First-principles data

| formula | space group | system | functional | remark | result | expt. |
|---|---|---|---|---|---|---|
| GaAl$_{2}$N$_{3}$ | No. 12 | neutral Ga on the Al site (site 2 of 2), pure-element reservoirs, 48-atom supercell | hybrid DFT (HSE06) | - | defect formation energy 2.61 eV | - |
| Zr$_{2}$TaC$_{2}$N | No. 156 | - | SevenNet-0 (machine-learned potential) | without LO-TO splitting | top optical phonon 563 cm⁻¹ | - |
| Mg$_{4}$GaPb | No. 123 | - | r²SCAN+D3(BJ) | - | density of states within about 0.4 eV of the Fermi level 0.323 states/eV per atom | - |
| IrTe6I3 | R-3c | Cl substituting for I, 1 in 12 | HSE06+D3 | - | theoretical widest gap near the Fermi level 1.540 eV; theoretical gap between filled and empty levels 1.540 eV | - |
| Ta$_{4}$MoCr (110) | No. 123 | 4.5 Å thick layer | HSE03 | - | theoretical band gap 0.00 eV | - |
| PtAg$_{3}$ | No. 139 | - | DFT (PBEsol) | - | elastic Debye temperature 240.0 K | - |
| TiPdIn | No. 194 | neutral In on the Ti site, 36-atom supercell | r²SCAN+SOC | - | density of states within about 0.4 eV of the Fermi level 0.680 states/eV per atom | - |
| Na$_{6}$CdGe$_{2}$ (010) | No. 12 | 10.4 Å thick layer | r²SCAN+SOC | doubtful | work function 3.15 eV | - |
| Y$_{8}$Ni | No. 189 | neutral Y interstitial, 27-atom supercell | N12 | - | density of states within about 0.4 eV of the Fermi level 1.282 states/eV per atom | - |
| zinc-blende gallium(III) nitride | - | Cl-on-N substitution, substituted fraction x = 1/16 | DFT-LDA | - | theoretical widest gap near the Fermi level 1.264 eV; theoretical gap between filled and empty levels 0.000 eV | undoped GaN (cubic, F-43m): band gap = 3.3 eV |
| Au4LiPd2 | Immm | - | DFT (PBEsol) | - | bulk modulus 152 GPa | - |
| FeIr$_{2}$Co$_{4}$ | No. 38 | - | SevenNet-0 (machine-learned potential) | - | volume 12.1 Å³ per atom | - |